the Si-O bond-breaking step in the wet etch of SiF$_{3}$-OZr(OH)$_{3}$ (cluster model of Zr silicate) by aqueous F⁻ (plus 3 explicit H2O, etchant conc. 1 M, proceeding associatively on a path other than the lowest found) was studied in ωB97M-V/SMD//B3LYP-D4 (remark: this method missed its lab check; the metal has fewer neighbors than in many solids, so may react far more easily than its film; the metal may hold too few waters; forms with a further bridge, which can be much lower, were left out), where its Gibbs energy of activation at 25 °C taken as the largest increase from the reactants or any preceding minimum equals 51.1 kJ/mol. The recoil ejection of MgF2 from the surface of clean MgO(100) after replacing O with 2 F at 0.7 nm⁻² (outward-normal kick to the whole MgF$_{2}$ group incl. shared ligands, 4 Mg-O and 5 F-Mg bonds to the surface, Mg 1.41 Å below the highest atom, 1.41 nm² cell, 0 K, one trajectory, 11.7 eV recoil) was studied in r2SCAN molecular dynamics, where its force pulling the MgF$_{2}$ fragment back toward the surface at 8.86 fs equals 3.58 eV/Å, its force pulling the MgF$_{2}$ fragment back toward the surface at 18.44 fs equals 4.51 eV/Å, its force pulling the MgF$_{2}$ fragment back toward the surface at 28.82 fs equals 4.55 eV/Å, its force pulling the MgF$_{2}$ fragment back toward the surface at 41.1 fs equals 4.00 eV/Å, its force pulling the MgF$_{2}$ fragment back toward the surface at 57.71 fs equals 3.05 eV/Å and its force pulling the MgF$_{2}$ fragment back toward the surface at 78.86 fs equals 1.65 eV/Å. Within LAK on r2SCAN geometries, an O atom (neighbours Zn at 1.90 Å (which has 4 O), Zn at 1.93 Å (4 O), Zn at 2.06 Å (4 O), Ga at 2.06 Å (5 O); 3.17 Å from the defect) at interstitial H (charge -1; as H on metal; nearest metals Zn at 1.7 Å, Zn at 1.9 Å, Zn at 2.0 Å, Zn at 3.1 Å and Zn at 3.4 Å) in amorphous oxide with a metal composition of In:Ga:Zn = 1:3:6 (remark: such values missed their lab check; a learned potential made the glass; usually not the lowest form at this charge; includes a lasting rearrangement of the glass) is found to have a ¹⁷O quadrupole coupling C_Q (eQV_zz/h) of 2.94 MHz and a quadrupole asymmetry parameter η of 0.68. The recoil ejection of H from the surface of hydroxylated monoclinic HfO2(-111), with 2.3 terminal OH, 2.3 bridging OH and 2.3 H2O per nm² (one trajectory with 5.961 eV imparted along the outward normal to the topmost atom, H, held to the surface by 1 H-O bond, 1.31 nm² surface cell at 0 K) was studied in r2SCAN molecular dynamics, where its maximum restoring force on the H atom equals 5.40 eV/Å, its hydrogen height increase Δh at peak force equals 0.62 Å, its outgoing angle θ$_{out}$ measured from the normal as the H gets clear of the surface equals 51 °, its tangential kinetic energy of the hydrogen atom as it breaks free of the surface equals 0.38 eV, its slab KE as H clears the surface equals 0.11 eV and its greatest atomic displacement in the substrate at the instant the recoiling H escapes equals 0.15 Å. Within BEEF-vdW on rescaled rev-vdW-DF2 geometries, Pd in place of one Si atom in the top plane of the Mo/Si-terminated tetragonal MoSi2(110) surface (remark: the same calculation in rev-vdW-DF2 missed its lab check on pure metals) is found to have an E$_{sub}$ (Pd replacing Si, solid Pd and Si as references) of -0.34 eV and a segregation energy relative to the equivalent site 4.5 Å below the surface (negative if this site is favored) of -2.77 eV. Within G0W0@ωB97X-D3(BJ)//ωB97X-D3(BJ), gaseous Ir(Me-amd)2 (name: bis(N,N'-dimethylacetamidinato)iridium) (remark: not checked against measurements) is found to have an electron binding energy of occupied level 25, numbered downward from the highest with degenerate levels taken together of 16.1 eV, an electron binding energy of occupied level 26, numbered downward from the highest with degenerate levels taken together of 16.2 eV, an electron binding energy of occupied level 27, numbered downward from the highest with degenerate levels taken together of 17.1 eV, an electron binding energy of occupied level 28, numbered downward from the highest with degenerate levels taken together of 20.8 eV, an electron binding energy of occupied level 29, numbered downward from the highest with degenerate levels taken together of 22.8 eV and an electron binding energy of occupied level 30, numbered downward from the highest with degenerate levels taken together of 23.6 eV. Interstitial H next to interstitial H in ZrSiO4 (I41/amd) (charge -1, spin 1/2, about C1 symmetry, nucleus: Zr with 8 O at 2.19 to 2.33 Å and 1 H at 2.31 Å, with the most spin) was studied in r2SCAN on HSE06 geometries (remark: hardly checked against measurements for such a metal; this charge is never the stable one; the orbital term is left out, and may be large; the isotropic part lacks core polarization; in a test radical the isotropic part was over 25% off the all-electron value), where its ⁹¹Zr dipolar hyperfine term T (A∥ = a$_{iso}$ + 2T) equals 17.2 MHz. adsorbed RhF$_{6}$ on Rh(111) with preadsorbed Al at 11.9 atoms/nm² (supercell area of 1.01 nm²) was studied in rev-vdW-DF2 (remark: it may split as it lands; the search may have missed a lower arrangement of the layer), where its net Bader charge of the adsorbate equals -2.67 e, its adsorption-induced work function change equals 2.29 eV and its highest harmonic wavenumber of the adsorbate equals 614 cm⁻¹. Within G0W0@ωB97X-D3(BJ)//ωB97X-D3(BJ), gaseous CF2=C=CF2 (name: tetrafluoroallene) (remark: not checked against measurements) is found to have an electron binding energy of occupied level 12, numbered downward from the highest with degenerate levels taken together of 40.5 eV. Pd on Al's site in GaAl7N8 (Cm) (an ordered alloy, on the 2a site with 4 N neighbours at a mean 1.90 Å) was studied in HSE, where its r$_{min}$(Pd–N), charge state q = -1 equals 2.13 Å, its Pd dopant offset from the lattice site at q = -1 equals 0.03 Å, its r$_{min}$(Pd–N), charge state q = -2 equals 2.16 Å, its Pd dopant offset from the lattice site at q = -2 equals 0.28 Å, its r$_{min}$(Pd–N), charge state q = -3 equals 2.19 Å and its Pd dopant offset from the lattice site at q = -3 equals 0.40 Å. An In atom (bonded to 5 O and 1 H; to 5 O without the defect; 1.81 Å from the defect) at an O vacancy holding two H (charge 0; as two H on metals; the missing O was bonded to 3 In and 1 Ga; nearest metals Ga at 2.1 Å, In at 2.2 Å, In at 2.2 Å, In at 2.3 Å and In at 3.6 Å) in amorphous In-Ga oxide (In:Ga = 3:1) was studied in HSE06 on r2SCAN geometries (remark: such values missed their lab check, which had only other elements; a learned potential made the glass), where its ¹¹⁵In quadrupolar coupling constant C_Q equals 290 MHz. N penetration into Mo(100) (adsorbed nitrogen at 5.0 atoms per nm² (4 per cell), only the most loosely bound atom below the surface, moving from its most favorable site at most 2.15 Å deep to the most favorable one between 2.15 and 4.3 Å deep) was studied in r2SCAN+rVV10 + harmonic transition-state theory on rescaled rev-vdW-DF2 geometries and vibrations (remark: not checked against measurements), where its log10 of the rate coefficient in 1/s at 200 °C equals -7.1, its log10 of the rate coefficient in 1/s at 300 °C equals -3.6 and its log10 of the rate coefficient in 1/s at 400 °C equals -1.1. Within optB88-vdW//rev-vdW-DF2, H$_{2}$O on Ru(0001) with 1.3 cod nm⁻² preadsorbed (1.59 nm² cell, cod: 1,5-cyclooctadiene) (remark: the same calculation in rev-vdW-DF2 missed its lab check on clean surfaces; the clean surface's cell may differ in width) is found to have a ΔE$_{ads}$ relative to the clean surface (positive = weaker adsorption) of 0.09 eV. Within PBEsol (partly with r2SCAN force constants) + T-matrix and Boltzmann transport, Cl on P's site in zinc-blende GaP (F-43m) (neutral, Cl relaxed off the site, 1e20 defects/cm³) (remark: the same calculation in r2SCAN missed its lab check; rough, as an atom is too loosely held to be harmonic) is found to have a mean phonon-defect scattering rate at 0.5 THz (mass perturbation only) of 4.5e-05 ns⁻¹, a mean phonon-defect scattering rate at 1 THz (mass perturbation only) of 0.00080 ns⁻¹, a mean phonon-defect scattering rate at 1.5 THz (mass perturbation only) of 0.0050 ns⁻¹, a mean phonon-defect scattering rate at 2 THz (mass perturbation only) of 0.025 ns⁻¹ and a mean phonon-defect scattering rate at 3 THz (mass perturbation only) of 0.19 ns⁻¹. Within PBEsol ΔSCF on r2SCAN+rVV10 geometries, a C atom (in C13H17O4Zr; bonded to 3 H and O) of the adsorbed product of the step O-Zr(MeCp)2(OMe)* + O3 → O-Zr(MeCp)(OMe)(MeCpO3)* (earlier: Zr(MeCp)2Me(OMe) binds at O-H and loses Me as CH4) on SiO$_{2}$(101) (α-cristobalite, single SiOH: 4.9 nm⁻²) (adsorbate coverage of 0.61 per nm²) (remark: not checked against measurements; the product may have lower forms) is found to have a core-level C 1s binding-energy shift (relative to C bonded to 3 H and O in gaseous Zr(MeCp)2Me(OMe)) of 0.61 eV. Within LAK on r2SCAN geometries, an O atom (bonded to 2 Ga and 1 Zn; 3.50 Å from the defect) at interstitial H (charge -1; as H on metal; nearest metals In at 1.8 Å, In at 2.3 Å, Ga at 2.4 Å, Ga at 2.7 Å and Ga at 3.1 Å) in amorphous oxide with a metal composition of In:Ga:Zn = 1:3:2 (remark: such values missed their lab check; a learned potential made the glass; usually not the lowest form at this charge; includes a lasting rearrangement of the glass) is found to have a ¹⁷O quadrupole coupling C_Q (eQV_zz/h) of 4.61 MHz.